DFT results

Task: estimate the r2SCAN result for Zr$_4$NiGa (I422, tetragonal).
Answer: ΔE$_f$ -0.38 eV atom⁻¹

Task: estimate the r2SCAN+rVV10 result for Ag2HgI4 (I-4).
Answer: magnetic moment per atom 0.00 μB per atom

Task: estimate the the learned potential PET-MAD result for KCuSe (P6$_3$/mmc, hexagonal).
Answer: E(lowest other structure found) − E(crystal) from an ML potential at its own optimized geometries -11 meV atom⁻¹

Q: What does r2SCAN+U give for GaAl$_2$CrO$_6$ (R3, rhombohedral)?
A: The maximum magnetic moment on an individual atom is 2.41 μ_B and the min(E$_{non}$-FM) − E$_{FM}$ is -36 meV per magnetic atom.